Computed values

We ran GFN1-xTB (tight binding) on Ga8PAs7 in Pm and found that its volume is 23.9 Å³/atom.
We ran PW91 on PbBi in P4/mmm (at the lattice parameters of NaBi) and found that its theoretical band gap is 0.00 eV.